Mn7CuO8 in P4/mmm was studied in DFT (PBEsol) (remark: not the ground state), where its lowest Γ-point phonon frequency excluding acoustic modes (imaginary reported as negative) equals 66.42 cm-1.

Within MACE-MPA-0 (machine-learned potential), AuMgSi2Sr in I-4m2 is found to have a lowest Γ-point phonon frequency excluding acoustic modes (imaginary reported as negative) of 70.47 cm-1.

TiMoCo3Al3 in P-4m2 was studied in PET-OMat-S (machine-learned potential), where its lowest Γ-point phonon frequency excluding acoustic modes (imaginary reported as negative) equals 105.1 cm-1.

C6Cl2N2S4 in P21/c (under 2 GPa pressure) was studied in rVV10, where its lowest Γ-point phonon frequency excluding acoustic modes (imaginary reported as negative) equals 34.27 cm-1.

C4H4O2 in P-1 (under 1 GPa pressure) was studied in rVV10, where its lowest Γ-point phonon frequency excluding acoustic modes (imaginary reported as negative) equals 79.84 cm-1.

AlCoMn in I4mm was studied in PET-OMat-S (machine-learned potential) (remark: doubtful: it relaxed to a cell whose proportions differ from the given one's by over 8%), where its lowest Γ-point phonon frequency excluding acoustic modes (imaginary reported as negative) equals 228.2 cm-1.

CsK2AsO4 in I-42m was studied in DFT (PBEsol), where its lowest Γ-point phonon frequency excluding acoustic modes (imaginary reported as negative) equals 38.16 cm-1, its mean clamped-ion dielectric constant equals 2.724, its directionally averaged long-wavelength refractive index equals 1.650 and its birefringence (ne − no) equals -0.001.

Within DFT (PBEsol), C3NTi3V in R3m is found to have a lowest Γ-point phonon frequency excluding acoustic modes (imaginary reported as negative) of 164.9 cm-1.

Nb7Ta in Immm was studied in PET-MAD-S 1.6 (machine-learned potential), where its lowest Γ-point phonon frequency excluding acoustic modes (imaginary reported as negative) equals 58.11 cm-1.

Within SevenNet-0 (machine-learned potential), BiCrO3 in Pm-3m (remark: not the ground state) is found to have a lowest Γ-point phonon frequency excluding acoustic modes (imaginary reported as negative) of -186.7 cm-1.

Within PET-OMat-S (machine-learned potential), NiPdPt10 in P2/m is found to have a lowest Γ-point phonon frequency excluding acoustic modes (imaginary reported as negative) of 24.21 cm-1.

Within vdW-DF-cx, C2H4N2S2 in P21/c is found to have a lowest Γ-point phonon frequency excluding acoustic modes (imaginary reported as negative) of 67.14 cm-1.

Within PET-OMat-S (machine-learned potential), LaOsRuSi2 in I-4m2 is found to have a lowest Γ-point phonon frequency excluding acoustic modes (imaginary reported as negative) of 110.1 cm-1.

Bi2SnZr6 in P-62m was studied in DFT (PBEsol), where its lowest Γ-point phonon frequency excluding acoustic modes (imaginary reported as negative) equals 63.62 cm-1.

AgCd2InS4 in I-42m was studied in DFT (PBEsol), where its lowest Γ-point phonon frequency excluding acoustic modes (imaginary reported as negative) equals 42.53 cm-1.

Sr2HfSbO6 in P21/c was studied in MACE-MPA-0 (machine-learned potential), where its lowest Γ-point phonon frequency excluding acoustic modes (imaginary reported as negative) equals -54.87 cm-1.

Within hybrid DFT (HSE06), IrMo4 in I4/m is found to have a lowest Γ-point phonon frequency excluding acoustic modes (imaginary reported as negative) of 109.8 cm-1.

H3CdSBr3 in P1 was studied in PET-MAD-S 1.6+D3(BJ) (machine-learned potential), where its lowest Γ-point phonon frequency excluding acoustic modes (imaginary reported as negative) equals 35.71 cm-1.

Within hybrid DFT (HSE06), CMn4 in Pm-3m (remark: doubtful) is found to have a lowest Γ-point phonon frequency excluding acoustic modes (imaginary reported as negative) of 164.1 cm-1.

Within DFT (PBEsol), W2RuNi in P4/mmm is found to have a lowest Γ-point phonon frequency excluding acoustic modes (imaginary reported as negative) of 112.1 cm-1.

AgCoSn6 in R-3 was studied in SevenNet-0 (machine-learned potential), where its lowest Γ-point phonon frequency excluding acoustic modes (imaginary reported as negative) equals 35.95 cm-1.

PtS in P42/mmc (+1.5% biaxial strain in the (001) plane, other dimensions held) was studied in GFN1-xTB (tight binding) (remark: doubtful: it relaxed to a cell whose proportions differ from the given one's by over 8%), where its lowest Γ-point phonon frequency excluding acoustic modes (imaginary reported as negative) equals 75.76 cm-1.

Ga3Al2P4Sb in Imm2 was studied in PET-OMAD-S (machine-learned potential), where its lowest Γ-point phonon frequency excluding acoustic modes (imaginary reported as negative) equals 53.99 cm-1.

Within DFT (PBEsol), AlTeZr3 in Cmcm is found to have a lowest Γ-point phonon frequency excluding acoustic modes (imaginary reported as negative) of 24.73 cm-1.